Simulation summary

Task: estimate the DFT (PBEsol) result for orthorhombic Ag4Ge2MnNiS8 (space group Amm2).
Answer: formation energy per atom -0.25 eV atom⁻¹

Task: estimate the PET-OMat-S (machine-learned potential) result for orthorhombic Cu2MoSe4 (space group Aem2) (remark: doubtful: it includes the strain energy of another functional's geometry).
Answer: formation energy per atom -0.10 eV atom⁻¹

Task: estimate the MACE-MPA-0 (machine-learned potential) result for In8As7Sb (space group I-42m).
Answer: formation energy per atom -0.22 eV atom⁻¹

Task: estimate the SCAN+rVV10 result for HfMoNb (space group P4/nmm).
Answer: formation energy per atom -0.07 eV atom⁻¹

Q: What does SevenNet-0 (machine-learned potential) give for Pt6Se (space group R-3m)?
A: The formation energy per atom is 0.15 eV atom⁻¹.

Q: What does MACE-MPA-0 (machine-learned potential) give for rhombohedral C3Cr2Hf2 (space group R3m)?
A: The formation energy per atom is -0.41 eV atom⁻¹.

Task: estimate the AM05 result for monoclinic Ge2NiTa2 (space group C2/m) (remark: doubtful: it includes the strain energy of another functional's geometry).
Answer: formation energy per atom -0.35 eV atom⁻¹

Q: What does rVV10 give for trigonal SSe7Sn3Zr (space group P3m1)?
A: The formation energy per atom is -0.57 eV atom⁻¹.

Q: What does optB88-vdW give for CdGeP2 chalcopyrite?
A: The formation energy per atom is -0.08 eV atom⁻¹.
Experimentally, CdGeP2 (I-42d) has a formation enthalpy of -97.2 kJ/mol.

Q: What does r2SCAN meta-GGA give for Ag2SiSe2S (space group Cmc21)?
A: The formation energy per atom is -0.36 eV atom⁻¹.

Q: What does HSE06 hybrid DFT give for hexagonal As2CuNiSr2 (space group P-6m2)?
A: The formation energy per atom is -0.90 eV atom⁻¹.

Task: estimate the MACE-MPA-0 (machine-learned potential) result for Sn3Sb2Se3Te3 (space group C2/m).
Answer: formation energy per atom -0.24 eV atom⁻¹

Q: What does HSE06 hybrid DFT give for rhombohedral Mg2O6SbY (space group R3)?
A: The formation energy per atom is -2.64 eV atom⁻¹.

Q: What does r2SCAN meta-GGA give for monoclinic As2Nb3P2Ta (space group Cm)?
A: The formation energy per atom is -0.92 eV atom⁻¹.

Task: estimate the MACE-MPA-0 (machine-learned potential) result for orthorhombic Co8MnPdPt2 (space group Amm2).
Answer: formation energy per atom -0.03 eV atom⁻¹

Task: estimate the DFT-LDA result for trigonal MgRh2Si2Y (space group P-3m1).
Answer: formation energy per atom -0.91 eV atom⁻¹